According to PBEsol, CrTaSiC₃ (space group P3m1) has a mean atomic volume of 11.6 Å³ per atom. According to r²SCAN+D3(BJ), PS₂ (space group C2) has a lowest zone-center optical phonon frequency (negative if imaginary) of 37.75 cm^-1. At the SevenNet-l3i5 (machine-learned potential) level, GaMg₃O (space group Pm3̄m) shows a lowest zone-center optical phonon frequency (negative if imaginary) of 168.1 cm^-1. At the PBEsol level, BaLi₂SiS₄ (space group I4̄2m) shows a static dielectric constant ε0 of 9.0. According to r²SCAN+D3(BJ), I₂Br (space group C2) has a lowest zone-center optical phonon frequency (negative if imaginary) of 27.48 cm^-1. At the BEEF-vdW level, Zn₂Mg₂Sr (space group C2/m) shows a ΔHf of -0.14 eV atom⁻¹. According to PET-OMAD-S (machine-learned potential), NaBaHgSb (space group F-43m) has a compression modulus of 28 GPa. At the HSE06 level, Ca₂KRbSb₂ (space group P4mm) shows a ΔHf of -0.90 eV atom⁻¹.